Compound  Symmetry  Method  Remark  Result
orthorhombic MgCdB4  Fmmm  r2SCAN-L  doubtful: it includes the strain energy of another functional's geometry  total energy with respect to the Pmmm-ordered phase -3.935 meV per atom
tetragonal Ni2Mo2AgCu3  P4mm  PET-OMat-S (machine-learned potential)  -  cell volume per atom 13.2 Å^3/atom
Y2AsSb  R-3m  r²SCAN  -  DOS within ~0.2 eV of EF 0.111 states/eV per atom
TiZr2S5Se  Cm  r2SCAN+D3(BJ)  -  median photon energy hν for optical transitions 3.232 eV